Simulation summary

compound & space group & case & functional & remark & result \\
\hline
Li21Al2Ga12 & P1 & middle pair & GGA-PBE & - & electronic DOS in a window of about ±0.4 eV centered on the Fermi energy 0.183 states/eV per atom \\
ordered GeS$_{0.5}$Se$_{0.5}$ & P2$_1$/m & two-dimensional crystal, N = 2 layers & rev-vdW-DF2 & doubtful & cleavage energy 0.47 J m⁻² \\
Zn$_3$GeO$_4$ & R3m & neutral V$_{Zn}$ (site 3 of 3), 32-atom host supercell & HSE06@PBE & doubtful: the cells may differ in a second way, such as a distortion that only some of them made, so their differences needn't come from the stated change & calculated widest gap in the density of states around E$_F$ 1.873 eV; calculated energy gap between occupied and unoccupied states 1.873 eV \\
Mo2ReS6 & Cm & sheet, 1 layer & PBE+D3(BJ) & - & E$_{vac}$ − E$_F$ 4.23 eV \\
HfVGe & - & slab model of the (001) surface, ~7 Å thick, indexed on the ordered crystal's axes, outermost Ge replaced by As & GGA-PBE & - & electronic DOS in a window of about ±0.2 eV centered on the Fermi energy 0.661 states/eV per atom \\
NaSnN & P63mc & (11-20) surface, 8.3 Å film & r²SCAN & - & calculated bandgap 0.74 eV \\
C11b WSi$_2$ & - & - & GGA-PBE & - & electronic DOS in a window of about ±0.2 eV centered on the Fermi energy 0.091 states/eV per atom \\
ordered HgSe$_{0.25}$Te$_{0.25}$S$_{0.5}$ & Pmm2 & - & GGA-PBEsol & - & B$_0$ 52 GPa \\